Calculated properties

crystal	space group	case	functional	result
ZrMoCN	P3m1	applied [0001]–[11-20] shear of +3%	PBEsol	electronic DOS in a window of about ±0.2 eV centered on the Fermi energy 0.690 states/eV per atom; avg. Fermi velocity v$_F$ 3.245 10⁵ m/s; elastic strain energy 5.465 meV/atom; τ 5.045 GPa
WNbO$_4$	Cmmm	cell parameters taken from WTiO$_4$	PBEsol	electronic DOS in a window of about ±0.2 eV centered on the Fermi energy 0.507 states/eV per atom